Compound	Symmetry	Functional	Average first-shell bond length around the Y site [Å]
monoclinic Y<sub>2</sub>Nb<sub>2</sub>SiO<sub>9</sub>	C2/m, monoclinic	PBEsol	2.465
monoclinic Ba<sub>2</sub>YBiO<sub>2</sub>Te<sub>3</sub>	Cm, monoclinic	r2SCAN	2.037